According to HSE, In4GeBi2S (space group I-42m, No. 121) has a volume of 33.0 Å³ per atom.

At the GGA-PBEsol level, CaMgSe2 (space group R-3m, No. 166) shows a volume of 22.7 Å³ per atom.